Compound	Case	Theory	Remark	ΔE_B(Ga 1s, initial state) with respect to the pristine-film Ga average [eV]	Initial-state Ga 1s core-level binding energy shift relative to the same atom in the defect-free structure [eV]
amorphous form of Ga2O3	Ga atom (bonded to 4 O; 3.22 Å from the defect) at an O vacancy holding one H (charge +1; as H on metal; the missing O was bonded to 3 Ga; nearest metals Ga at 1.7 Å, Ga at 1.9 Å, Ga at 2.8 Å, Ga at 2.9 Å and Ga at 3.2 Å)	r2SCAN	not checked against measurements; a learned potential made the glass; without the cell's charged background, about 0.2 eV higher per unit of positive charge; with the core hole its sign may differ	-0.16	0.16
amorphous gallium-zinc oxide (5:1 Ga:Zn)	Ga atom (bonded to 4 O; 2.47 Å from the defect) at an O vacancy holding one H (charge +1; as H on metal; the missing O was bonded to 3 Ga; nearest metals Ga at 1.7 Å, Ga at 2.3 Å, Ga at 2.5 Å, Ga at 2.9 Å and Ga at 3.3 Å)	r2SCAN	not checked against measurements; a learned potential made the glass; without the cell's charged background, about 0.2 eV higher per unit of positive charge; with the core hole its sign may differ	0.13	0.29
amorphous indium-gallium oxide (1:5 In:Ga)	Ga atom (bonded to 4 O; 3.06 Å from the defect) at interstitial H (charge +1; as a hydroxyl; nearest metals Ga at 2.4 Å, Ga at 2.5 Å, Ga at 2.9 Å, In at 3.0 Å and Ga at 3.1 Å)	r2SCAN	not checked against measurements; a learned potential made the glass; includes a lasting rearrangement of the glass; without the cell's charged background, about 0.2 eV higher per unit of positive charge; with the core hole its sign may differ	-0.10	-0.16
amorphous gallium-zinc oxide (2:1 Ga:Zn)	Ga atom (bonded to 4 O; 3.92 Å from the defect) at an O vacancy (charge 0; the missing O was bonded to 2 Ga and 1 Zn; nearest metals Ga at 1.5 Å, Ga at 1.6 Å, Zn at 2.4 Å, Zn at 3.1 Å and Ga at 3.2 Å)	r2SCAN	not checked against measurements; a learned potential made the glass; with the core hole its sign may differ	-0.30	-0.13